Simulation summary

formula, case, method, remark, gas-phase electronic part of the Gibbs energy barrier at 25 °C [kJ/mol], continuum solvation part of the Gibbs energy barrier at 25 °C [kJ/mol], zero-point part of the Gibbs energy barrier at 25 °C [kJ/mol], thermal enthalpy part of the Gibbs energy barrier at 25 °C [kJ/mol], entropic (-TΔS) part of the Gibbs energy barrier at 25 °C [kJ/mol]
the aqueous cleavage of the Si-H bond of Si(SiH3)3-H (a cluster model of silicon) by water (helped by F⁻), "3 further explicit waters, etchant at 1 mol/L, associative path", ωB97M-V/SMD//B3LYP-D4, this method missed its lab check, 16.7, 62.6, -2.4, 0.9, 52.8
HF₂⁻-induced Si–Si cleavage of SiH(SiH₃)(OH)-SiH₃ in water (cluster model for Si), "extra explicit waters: 3, etchant: 1 M, mechanism: associative", ωB97M-V/SMD//B3LYP-D4, this method missed its lab check, -92.2, 87.2, 9.6, -2.3, 58.7
"aqueous SiH₂(SiH₃)-H + OH⁻ reaction (Si-H cleavage, Si cluster model)", "extra explicit waters: 3, etchant: 1 M, mechanism: associative", ωB97M-V/SMD//B3LYP-D4, this method missed its lab check, -46.1, 53.7, 6.8, -3.2, 53.6
water-induced Y–O bond scission in aqueous YCl₂(H₂O)-OY(OH)₂(H₂O) (a molecular model of Y₂O₃), "neat H₂O, hydrolytic route, 3 added explicit H₂O", ωB97M-V/SMD//B3LYP-D4, "this method missed its lab check; the metal has fewer neighbors than in many solids, so may react far more easily than its film; the metal may hold too few waters; ωB97M-V's barriers on metals are below measured ones; forms with a further bridge, which can be much lower, were left out", 28.2, 17.3, -6.9, 1.8, -4.5
"aqueous Sc(OH)₂(H₂O)-NHSc(OH)₂(H₂O) + H₃PO₄ reaction (Sc–N cleavage, ScN cluster model)", "3 additional explicit waters, etchant concentration 1 mol/L, via initial coordination of the entering group to the metal", ωB97M-V/SMD//B3LYP-D4, "this method missed its lab check; rough, as its top isn't a saddle; the metal has fewer neighbors than in many solids, so may react far more easily than its film; the metal may hold too few waters; ωB97M-V's barriers on metals are below measured ones; forms with a further bridge, which can be much lower, were left out", 0.5, 68.3, -9.2, 3.6, -8.7
oxidation by H₂O₂(aq) combined with H₃O⁺ of the silicon-germanium bond in the Si(GeH₃)(OH)₂-GeH₃ cluster used to model SiGe, "3 additional explicit water molecules, 1 M preassociated etchant, stepwise oxidation", ωB97M-V/SMD//B3LYP-D4, this method missed its lab check; ωB97M-V's barriers for Ge and SiGe are far above those from measured etch rates, -44.3, 68.6, 0.1, -1.4, 56.8
"the aqueous oxidation of the Si-H bond of Si(OH)-H on an edge of a ten-atom cage cut from silicon and capped with H, as on a (100) face (a cluster model of silicon) by peracetic acid", "3 further explicit waters, etchant at 1 mol/L, multistep oxidation", ωB97M-V/SMD//B3LYP-D4, this method missed its lab check, 43.6, -7.2, 1.3, 0.1, 58.4
aqueous cleavage of the Si-N bond of Si(NHSiH3)3-NH2 (a cluster model of silicon nitride) by HO2⁻ (keeping its O-O bond), "extra explicit waters: 3, etchant: 1 M, mechanism: associative", ωB97M-V/SMD//B3LYP-D4, this method missed its lab check; ωB97M-V's Si-N barriers are far below those from measured etch rates, -87.5, 73.2, 8.2, -2.3, 59.4